{"formula": "scandium tellurite", "sg": "P21/c", "xc": "r2SCAN shifted to the HSE06 gap", "E_onset (direct absorption, α = 1/μm) [eV]": 4.76, "computed absorption onset relative to the band gap [eV]": 0.06, "E_onset (direct absorption, α = 10/μm) [eV]": 5.18, "direct optical absorption coefficient α at λ = 589 nm [per μm]": 0.00, "theoretical maximum power conversion efficiency of a 0.5 μm thick solar cell from direct absorption [%]": 0.0}
{"formula": "cubic gadolinia", "xc": "r²SCAN", "single-crystal elastic constant C11 [GPa]": 206, "single-crystal elastic constant C12 [GPa]": 109, "single-crystal elastic constant C44 [GPa]": 66.7}
{"formula": "Ti4AlC3 (titanium aluminum carbide)", "sg": "P63/mmc", "xc": "r²SCAN", "wavelength at the reflectance minimum [nm]": 470, "reflectivity at the bottom of the spectral dip [%]": 46}
{"formula": "Hf4V2Ga3C3 (hafnium vanadium gallium carbide)", "sg": "C2/c", "xc": "r²SCAN", "occupied Ga 4p band centre relative to E_F [eV]": -2.89, "number of electrons in occupied 2p states per C atom": 3.3, "occupied C 2p band centre relative to E_F [eV]": -3.93}
{"formula": "Pd8AlSb2 (palladium aluminum antimonide)", "sg": "C2/m", "xc": "r²SCAN", "resistivity–mean free path product along the worst axis [×10⁻¹⁶ Ω m²]": 21.3}
{"formula": "C3H10Cl2N2Pt", "sg": "Pbcm", "xc": "r2SCAN+rVV10", "unsigned quadrupole coupling constant (QCC) of Cl [MHz]": 32.1, "Cl NQR frequency ν_NQR (highest line) [MHz]": 16.1}
{"formula": "Ba-Sr-Zn compound BaSrZn4", "sg": "Imm2", "xc": "r²SCAN", "imaginary part of the interband dielectric function at 3 eV": 9.6, "imaginary part of the interband dielectric function at 5 eV": 3.5}
{"formula": "Nb-Al-Sn compound Nb6AlSn", "sg": "Pm-3", "xc": "r²SCAN", "unscreened free-electron (Drude) plasma energy [eV]": 3.77, "lowest plasmon frequency [eV]": 19.08, "solar energy absorption of an opaque layer [%]": 38, "daylight transmittance of a 10 nm film [%]": 19, "interband ε_2 averaged over 800–2500 nm": 46}
{"formula": "CuPPtS2", "sg": "Cmc21", "xc": "r²SCAN", "electron effective mass along [001] [m0]": 0.45, "a-axis electron effective mass [m0]": 0.47, "b-axis electron effective mass [m0]": 0.64}
{"formula": "ScPu2Br6 (scandium plutonium bromide)", "sg": "C2/m", "xc": "HSE", "computed smallest direct gap [eV]": 0.89}
{"formula": "CeAg3Br7 (cerium silver bromide)", "sg": "Cm", "xc": "r2SCAN+rVV10", "formation energy per atom [eV per atom]": -0.97}
{"formula": "RbMgPdCl6 (rubidium magnesium palladium chloride)", "sg": "C2", "xc": "r2SCAN+rVV10 shifted to the HSE06 gap", "n_∞": 1.87, "high-frequency dielectric constant": 3.49, "589 nm refractive index": 1.90, "birefringence Δn at long wavelengths": 0.104, "double refraction for 589 nm light": 0.072, "E_onset (direct absorption, α = 1/μm) [eV]": 1.89}